First-principles data

## β-Al2TiO5 in Cmcm, Ca substituting for Ti, 1 in 6
PBEsol results
calculated max. energy gap near E_F: 2.632 eV
calculated energy gap between occupied and unoccupied states: 2.632 eV